According to r2SCAN meta-GGA, BaZn2 (C2/m) has a resistivity–mean free path product along the worst axis of 76.2 ×10⁻¹⁶ Ω m².
According to r2SCAN meta-GGA, Y8As4S3 (C2/m) has a resistivity–mean free path product along the worst axis of 27.6 ×10⁻¹⁶ Ω m².
At the r2SCAN meta-GGA level, Pd5Pt5Au2 (P-1) shows a resistivity–mean free path product along the worst axis of 9.09 ×10⁻¹⁶ Ω m² and a spin polarization P of the electric current of 9 %.
According to r2SCAN meta-GGA, intermetallic Zr4MnFe3 (P4/mmm) has a resistivity–mean free path product along the worst axis of 15.9 ×10⁻¹⁶ Ω m² and a spin polarization P of the electric current of 41 %.
At the r2SCAN meta-GGA level, Sr2MnPt4Ga3 (P-4m2) shows a resistivity–mean free path product along the worst axis of 35.9 ×10⁻¹⁶ Ω m².
According to r2SCAN meta-GGA, Hf8Ti2FeSb5 (I422) has a resistivity–mean free path product along the worst axis of 44.1 ×10⁻¹⁶ Ω m² and a spin polarization P of the electric current of -6 %.
At the r2SCAN meta-GGA level, V12AlSb3 (vanadium aluminum antimonide) (Pmmm) shows a resistivity–mean free path product along the worst axis of 21.1 ×10⁻¹⁶ Ω m² and a spin polarization P of the electric current of 1 %.
At the r2SCAN meta-GGA level, intermetallic ZnIn4 (I4/m) shows a resistivity–mean free path product along the worst axis of 7.73 ×10⁻¹⁶ Ω m².
According to r2SCAN meta-GGA, Pt7InAs2 (platinum indium arsenide) (I4/mmm) has a resistivity–mean free path product along the worst axis of 17.7 ×10⁻¹⁶ Ω m².
At the r2SCAN meta-GGA level, intermetallic Ca2AgAl (P21/m) shows a resistivity–mean free path product along the worst axis of 39.9 ×10⁻¹⁶ Ω m².
According to r2SCAN meta-GGA, intermetallic CoRhAl2 (P4/mmm) has a resistivity–mean free path product along the worst axis of 24.5 ×10⁻¹⁶ Ω m².
At the r2SCAN meta-GGA level, Ni7Ir3Si4 (nickel iridium silicide) (C2/m) shows a resistivity–mean free path product along the worst axis of 25.6 ×10⁻¹⁶ Ω m².
At the r2SCAN meta-GGA level, Cu3Au2Zn4 (C2/m) shows a resistivity–mean free path product along the worst axis of 9.51 ×10⁻¹⁶ Ω m².
At the r2SCAN meta-GGA level, Y6GeS4 (Cmcm) shows a resistivity–mean free path product along the worst axis of 49.9 ×10⁻¹⁶ Ω m².
At the r2SCAN meta-GGA level, intermetallic TaNb2Au (Cmmm) shows a resistivity–mean free path product along the worst axis of 15.1 ×10⁻¹⁶ Ω m².
According to r2SCAN meta-GGA, intermetallic Mg4In4Ga (I4/mmm) has a resistivity–mean free path product along the worst axis of 11.6 ×10⁻¹⁶ Ω m².